ScVAs₃I₃ in #6, -1.2% (001) biaxial strain by PBE+D3(BJ) → density of states within about 0.2 eV of the Fermi level 0.447 states/eV per atom, spin polarisation near the Fermi level 64.89 %, largest spin moment on one atom 1.999 μB, energy relative to the unstrained cell 1.849 meV/atom, mean in-plane stress, positive in tension -0.897 GPa
CaLaTi₂O₆ in #225, under an applied pressure of 1.5 GPa by PBE+U+SOC → density of states within about 0.2 eV of the Fermi level 0.298 states/eV per atom